r²SCAN predicts that the (100) LiMnAs surface (space group P4/nmm, tetragonal) (film 5.7 angstroms in thickness) (remark: not the ground state; doubtful: it includes the strain energy of another functional's geometry) has a surface energy γ of 0.56 J m⁻².

GGA-PBE predicts that the (100) CsRb surface (space group P4/mmm, tetragonal) (film 17.4 angstroms in thickness) has a surface energy γ of 0.08 J m⁻².

Stillinger-Weber (force field) gives the (110) surface of zinc-blende CdS (space group F-43m) (12.4 Å film) a surface energy γ of 0.92 J m⁻².

r²SCAN predicts that the (001) surface of MgO (space group Pm-3n) (6.6 Å film) (remark: doubtful: it includes the strain energy of another functional's geometry) has a surface energy γ of 2.41 J m⁻². As measured, MgO (Fm-3m) has a surface energy of 1.2 J/m² ((001) face, extrapolated to 0 K).

SevenNet-0 (machine-learned potential) predicts that the (010) LuTaO$_4$ surface (space group Pc, monoclinic) (film 5.1 angstroms in thickness) has a surface energy γ of 0.75 J m⁻².

LDA predicts that the (010) Ni$_3$Te$_2$ surface (space group P2$_1$/m, monoclinic) (film 5.7 angstroms in thickness) (remark: doubtful: it includes the strain energy of another functional's geometry) has a surface energy γ of 0.99 J m⁻².

GGA-PBEsol predicts that the (010) KY$_2$AgO$_4$ surface (space group C2/m, monoclinic) (film 3.4 angstroms in thickness) has a surface energy γ of 0.87 J m⁻².

GGA-PBEsol predicts that the (001) orthorhombic PtSi surface (film 9.0 angstroms in thickness) (remark: doubtful: it includes the strain energy of another functional's geometry) has a surface energy γ of 1.89 J m⁻².